YLa2O2 (space group I4/mmm) / r2SCAN / atomic volume: 29.5 Å³ per atom